Calculated properties

amorphous HfO₂ with 6.7 OH groups/nm², surface Hf atom (bonded to 7 O, and to Cl of the adsorbate; 3.3 Å below the adsorbate-free surface's top heavy atom) beside intact adsorbed SiMeCl3, adsorption density 0.84 nm⁻² by r2SCAN+rVV10 (remark: one small patch, and a learned potential made the glass; at best metastable, as a reacted form is lower; a bond of the surface opens) -> shortest bond length Hf-O 2.04 Å, longest bond length Hf-O 2.36 Å, bond length Hf-Cl (to the adsorbate) 3.02 Å